Simulation summary

formula, symmetry, case, functional, remark, result
ordered Hf0.5Zr0.5O2, Pc, "N at the O position complexed with N at the O position, polar orthorhombic phase, Hf and Zr in alternate (001) planes, charge +1, spin 1/2, on the O site with 1 Hf and 2 Zr at a mean 2.11 Å and the O site with 1 Hf and 2 Zr at a mean 2.11 Å, about C1 symmetry, nucleus: Zr with 5 O at 2.05 to 2.22 Å and 2 N at 2.06 to 2.20 Å, 2.06 Å from the atom with the most spin", HSE06, the isotropic part lacks core polarization, ⁹¹Zr dipolar hyperfine term T (A∥ = a_iso + 2T) -1.73 MHz
"dissociation of adsorbed MoO2Br2 into adsorbed MoOBr2 and O on the Cl-covered, Si-terminated Mo3Si(110) surface (7.4 Cl nm⁻²)", -, A = 1.35 nm², harmonic transition-state theory on optB88-vdW//rev-vdW-DF2, "the same calculation in rev-vdW-DF2 missed its lab check on clean surfaces' barriers; the saddle has no imaginary mode on a rigid slab; the layer rearranges into a higher form than its reference, and a lower one may exist; may be too fast, as any rise to the separated fragments isn't counted", "common logarithm of the reaction probability per surface collision from the gas phase at 300 °C, layer blocking not included -1.6"
"Al-substituted Pbca Hf0.5Zr0.5O2 (antipolar orthorhombic), Al/(all cations) = 12.5%, compensating O vacancy site fraction = 3.12%", -, "in-plane lattice fixed to the polar phase's (111) plane at -2% biaxial strain, most stable orientation of this phase, one Hf14Zr14Al4O62 special quasirandom structure", PBEsol, not checked against measurements, "short lattice constant of the pseudocubic cell 4.948 Å; pseudocubic lattice parameter b_pc, with a_pc ≤ b_pc ≤ c_pc 5.000 Å; pseudocubic long-axis length 5.168 Å"
amorphous oxide of Ga and Zn in the atomic ratio 1:1, -, "O atom (bonded to 2 Ga and 1 Zn; 2.57 Å from the defect) at an O vacancy with one H 2.2 Å away (charge -1; as H on metal; the missing O was bonded to 2 Ga and 2 Zn; the metals nearest to the vacant site are Ga at 1.4 Å, Ga at 1.6 Å, Zn at 2.1 Å, Zn at 2.6 Å and Zn at 2.7 Å)", HSE06 on r²SCAN geometries, such values missed their lab check; a learned potential made the glass; metals trap two of the electrons, NQCC C_Q for ¹⁷O 5.06 MHz
H3O⁺-mediated Ti–O bond hydrolysis in Ti(OH)3–OTi(OH)3 (TiO2 cluster model) in aqueous solution, -, "4 extra explicit H2O, [etchant] = 1 M, hydrolysis pathway", LC-ωPBE-D3(BJ)/SMD//B3LYP-D4, "this method missed its lab check; the change with temperature is unreliable; the metal has fewer neighbors than in many solids, so may react far more easily than its film; the metal may hold too few waters; ωB97M-V's barriers on metals are below measured ones; forms with a further bridge, which can be much lower, were left out", common logarithm of the transition-state theory (TST) rate per bond per second in 1 molar etchant at 80 °C 6.0; common logarithm of the transition-state theory (TST) rate per bond per second in 1 molar etchant at 160 °C 6.7
the gas-phase ligand exchange AlH2F + SiH4 → AlH3 + SiH3F, -, -, PW6B95-D3(BJ)//ωB97X-D3(BJ), not checked against measurements; the saddle lies below the separated products, "enthalpy of activation at 298 K (singlet pathway, from separated reactants) 44.4 kJ/mol"
amorphous SiO2 with a surface F coverage of 4.1 nm⁻², -, "etch step (*O)3SiF + HF(g) + H2O(g) → (*O)2SiF2 + *OH + H2O(g) (HF breaking the Si-O back bond, with H2O as the proton's relay), Si site with initial bond lengths Si-F 1.56 Å and Si-O 1.61, 1.62, 1.64 Å, breaking the 1.64 Å bond, 1.45 nm² cell", r²SCAN+rVV10, "one patch of a glass that a learned potential made; one site of one small amorphous model; the surface is metastable, as it has a lower form", length of the new silicon–fluorine bond in the reaction product 1.57 Å; length of the new oxygen–hydrogen bond in the reaction product 0.96 Å
C interstitial near the nitrided SiO2/4H-SiC interface on the polar faces, -, "5.4 Å into the 4H-SiC from interface 2, the C face, (000-1), of 4H-SiC against nitrided SiO2, bonded to 1 C + 2 Si at charge +2, bonded to 4 Si at charge -2", r2SCAN, one site in one model; the defect moves or rebonds away from this site; its depth differs with its charge; the same calculation in HSE06 missed its lab check, Fermi level above the 4H-SiC VBM at which charge states -1 and -2 have equal formation energy 2.59 eV
Ti2CN, I4_1/amd, "Y diffusion via vacancies, ordered alloy, substitutional on the Ti site, paired with a Ti vacancy", r2SCAN, this method missed its lab check; diffusion in real samples may be far faster, activation energy for diffusion including the vacancy formation energy relative to bulk titanium 9.88 eV
HCOOH* → COOH* + H* on Ru(0001) precovered with 1.3 dmbd nm⁻², -, "1.59 nm² cell, dmbd: 2,3-dimethylbutadiene", r²SCAN+rVV10//rev-vdW-DF2, not checked against measurements, energy of reaction with all species adsorbed separately -1.10 eV
zinc-blende AlAs, F-43m, "Be on Al's site, charge -1, atom: As with 1 Be at 2.31 Å and 3 Al at 2.45 Å, 2.3 Å from the defect", PBEsol ΔSCF on r²SCAN geometries, such values missed their lab check; one k-point can split like atoms by about 0.3 eV, As 3d core-electron binding energy shift (ΔCEBE) relative to the pristine lattice -0.52 eV
bare Si(001)-2×1, -, "band of the antisymmetric Si-Cl stretch of Cl bonded to Si (2 modes per cell) at the reacting site after the step SiHCl3(g) → SiCl3* + H* (at the two atoms of one dimer (bare Si and bare Ge)), simulation cell of 2.4 nm²", rev-vdW-DF2, the product may have lower forms, mean harmonic wavenumber weighted by IR intensity 540 1/cm
non-crystalline InGaZnO4 carrying 6.9 OH per nm² of surface, -, "N atom (in C12H33N4Zr; bonded to 2 C and Zr, and to Ga of the surface) of reacted Zr(NEtMe)4 (turned into C12H33N4Zr (with H from the slab, on Ga and O)), surface coverage 0.43 nm⁻²", HSE06 ΔSCF on r²SCAN+rVV10 geometries, "its lab check passed, but had no case like this; one small patch, and a learned potential made the glass; the surface is metastable, as it has a lower form; other products may be lower", binding energy E_b of the nitrogen 1s level with respect to the vacuum level of the surface without adsorbates (calibrated to one measured line) 403.11 eV
cubic BAs, F-43m, Sc on B's site, HSE06, -, most positive stable charge state 1 e; lower limit of the stable charge states 0.00 e
baddeleyite (zirconia), -, "Ga at the Zr position complexed with F at the O position, charge -1, spin 1/2, on the O site with 3 Zr at a mean 2.09 Å, about C1 symmetry, nucleus: O with 2 Zr at 2.03 to 2.06 Å and 1 Ga at 2.07 Å, 2.07 Å from the atom with the most spin", HSE06, this charge is never the stable one, l = 1 component of the spin population in the atom's PAW sphere 0.026 electrons
amorphous 2:1:3 indium-gallium-zinc oxide, -, "O atom (bonded to 3 In and 1 Ga; 3.42 Å from the defect) at an O vacancy (charge +2; the missing O was bonded to 1 Ga and 3 Zn; nearest metals Zn at 2.3 Å, Zn at 2.4 Å, Zn at 2.6 Å, Ga at 3.0 Å and Zn at 3.4 Å)", LAK on r²SCAN geometries, such values missed their lab check; a learned potential made the glass, NQCC C_Q for ¹⁷O -2.66 MHz
a shorted capacitor of polar (Pca21) ZrO2 (001) on Ti-ended TiN(111) and under Mo(110), -, "8 cation planes thick, rock-salt TiN and bcc Mo strained to fit the film, abrupt single-domain model, polarization counted from cubic fluorite, polarized toward the top interface, planes counted from the interface that the polarization points away from", r²SCAN+rVV10, not checked against measurements, out-of-plane polar off-centering of cations relative to anions in cation plane 2 0.30 Å; out-of-plane polar off-centering of cations relative to anions in cation plane 3 0.31 Å; out-of-plane polar off-centering of cations relative to anions in cation plane 4 0.31 Å; out-of-plane polar off-centering of cations relative to anions in cation plane 5 0.32 Å; out-of-plane polar off-centering of cations relative to anions in cation plane 6 0.32 Å; out-of-plane polar off-centering of cations relative to anions in cation plane 7 0.32 Å
magnesium oxide, -, "Na at the Mg position complexed with Na at the Mg position, charge -1, spin 1/2, about C2v symmetry, nucleus: Mg with 6 O at 2.07 to 2.19 Å, 4.49 Å from the atom with the most spin, mean of 2 alike", HSE06, "HSE06, which gave the structure, may spread the hole too far", C_Q(²⁵Mg) 3.62 MHz; EFG asymmetry parameter η 0.01; integrated spin magnetization in the atom's Voronoi volume 0.001 electrons
β-Si3N4(0001) with 6.0 Cl and 6.0 NH per nm², -, "etch step (*N)2(*NH)SiCl + HCl(g) → (*N)(*NH)SiCl2 + *NH (HCl breaking the Si-N back bond (to *N)), 1.50 nm² cell", r²SCAN+rVV10, the saddle covers only a later part of the step; the saddle may be that of another motion; charges from the smooth valence density, atoms-in-molecules charge on the reacting silicon atom in the transition structure 2.93 e; atoms-in-molecules charge on the reacting nitrogen atom in the transition structure -2.02 e; atoms-in-molecules charge on the reacting chlorine atom in the transition structure -0.75 e; atoms-in-molecules charge on the reacting hydrogen atom in the transition structure 0.47 e
second intermediate state on the reaction path for Si–O bond rupture by HF in water-solvated Si(OH)F2-OSiH3 (cluster model for SiO2), -, "2 further explicit waters, etchant at 1 mol/L, associative path; at this point: adduct", B3LYP-D4/C-PCM, -, internuclear distance of the scissile Si–O bond to the leaving group 1.854 Å
reaction MoI* + H* → Mo* + HI* on Mo/Si-terminated tetragonal MoSi2(110), -, -, harmonic transition-state theory on optB88-vdW//rev-vdW-DF2, "the same calculation in rev-vdW-DF2 missed its lab check on barriers; no saddle, and the path may rise further", "log10 of the forward reaction rate per site in s⁻¹ at unit coverages and 200 °C -6.4; log10 of the forward reaction rate per site in s⁻¹ at unit coverages and 300 °C -3.0; log10 of the forward reaction rate per site in s⁻¹ at unit coverages and 400 °C -0.7; common logarithm of the rate constant of the back reaction in s⁻¹ per site, at 300 °C and unit coverages 12.6"
Rh(C2H4)2(acac) adsorbed on the (211) facet of rhodium precovered with 7.3 CO per square nanometre, -, "1.78 nm² cell, acac: acetylacetonate", rev-vdW-DF2, -, "minimum adsorbate–surface C–Rh distance 2.17 Å; minimum adsorbate–surface O–Rh distance 2.10 Å; r_max(Rh–C), adsorbate-internal bonds 2.13 Å; r_max(C–C), adsorbate-internal bonds 1.50 Å; r_max(Rh–O), adsorbate-internal bonds 2.13 Å; r_max(C–O), adsorbate-internal bonds 1.35 Å"
bare TiN(100) facet, -, "reaction TiCl4 → TiCl3* + Cl* (dissociative adsorption), surface supercell of 1.16 nm²", transition-state theory on RPBE//r²SCAN+rVV10, r2SCAN+rVV10 missed its lab check on barriers; a structure isn't fully relaxed, "log10 k (s⁻¹) for barrier crossing from the adsorbed state, 100 °C -1.8; log10 k (s⁻¹) for barrier crossing from the adsorbed state, 200 °C 1.4; log10 k (s⁻¹) for barrier crossing from the adsorbed state, 300 °C 3.5; log10 k (s⁻¹) for barrier crossing from the adsorbed state, 400 °C 5.0"
Ca/O co-substituted zinc-blende Al0.75Sc0.25N with cation-site Ca and anion-site O fractions of 2.08% and 2.08% respectively, -, "zero stress, one Al35Sc12CaN47O special quasirandom structure (SQS)", HSE06 on r²SCAN+rVV10 geometries, this method missed its lab check, calculated E_g (counting any defect levels) 3.72 eV
Ge–O bond cleavage in Ge(OH)3-OSiH3 (a cluster model of SiGe oxide) by H3PO4 in aqueous solution, -, "6 additional explicit water molecules, 1 M etchant, associative mechanism", ωB97M-V/SMD//B3LYP-D4, this method missed its lab check, E_elec(PC) rel. to isolated reactants -47.2 kJ/mol
the reaction SiHCl3* → SiHCl2* + Cl* on Si-terminated NbSi2(10-12) precovered with 11.7 F per nm², -, 1.53 nm² cell, rev-vdW-DF2, "this method missed its lab check on clean surfaces' barriers; the layer has a lower arrangement that the search missed; the barrier may be too high, as the path starts above the reactants' lowest state; the surface itself rearranges; counts from the reactant's rearranged layer; the top may be too high, as its layer is in a higher form than the reactant's; may include a further rebuilding of the surface", E_TS − E(gas-phase reactant) 1.21 eV
HfO2 model cluster Hf(OH)2F-OHf(OH)3 at the first transition state of its hafnium–oxygen bond cleavage by H3PO4 in aqueous medium, -, "3 further explicit waters, etchant at 1 mol/L, a path on which the metal first binds the new group; at this point: Hf-O forms", B3LYP-D4/C-PCM, -, internuclear distance of the scissile Hf–O bond to the leaving group 1.988 Å; imaginary frequency (absolute value) 51 1/cm; angle between the forming bond and the leaving-group bond 73 °
aluminum nitride, -, "Y at the Al position complexed with Ti at the Al position, charge -1, spin 1, about Cs symmetry, nucleus: Al with 4 N at 1.84 to 1.90 Å, 3.15 Å from the atom with the most spin, mean of 2 alike", HSE06, the isotropic part lacks core polarization, ²⁷Al principal hyperfine constant A_ii (smallest in magnitude) 4.92 MHz; principal ²⁷Al hyperfine coupling of second-largest magnitude 5.71 MHz; ²⁷Al principal hyperfine constant A_ii (largest in magnitude) 7.14 MHz
reaction IrF* → Ir* + F* on Al/Ir-terminated IrAl(110) precovered with 15.6 Al per nm², -, A = 1.02 nm², r²SCAN+rVV10//rev-vdW-DF2, "the same calculation in rev-vdW-DF2 missed its lab check on clean surfaces' barriers; the surface itself rearranges; no saddle, as the path falls straight to the products", energy of the highest point on the proposed reaction path with respect to the isolated adsorbed products 0.86 eV
"aqueous cleavage of the Si-O bond of SiF-O at a corner of the prism Si6O9, on the edge between its two triangles, whose other corners bear H (a cluster model of SiO2) by HF with H3O⁺", -, "microsolvated by 3 additional H2O, c(preassociated etchant) = 1 mol/L, associative path", ωB97M-V/SMD//B3LYP-D4, this method missed its lab check, Gibbs free energy of activation ΔG‡ at 25 °C for the greatest climb from the reactants or any previously reached minimum 63.3 kJ/mol; log10(k_Eyring/s⁻¹) per bond at 25 °C with 1 mol/L pre-associated etchant 1.7
cleavage of adsorbed SiI3 into adsorbed SiI2 and one I adatom on the Si-terminated (021) face of TiSi2 in the C49 structure (lattice constants ordered a < c < b), -, -, optB88-vdW//rev-vdW-DF2, the same calculation in rev-vdW-DF2 missed its lab check; the surface itself rearranges; an adsorbate has partly split; DFT didn't follow the whole path; the saddle is mainly another motion than the bond's breaking, "E_TS − E_IS, with the adsorbed reactant as initial state 0.11 eV"
"the aqueous cleavage of the Si-C bond of SiF3-CH2Cl (a cluster model of a low-k film, as made or after a plasma) by water", -, "3 further explicit waters, in pure water, associative path", r²SCAN-D4/SMD//B3LYP-D4, this method missed its lab check; the change with temperature is unreliable, common logarithm of the transition-state theory (TST) rate per bond per second in pure water at 80 °C -5.9; common logarithm of the transition-state theory (TST) rate per bond per second in pure water at 160 °C -4.0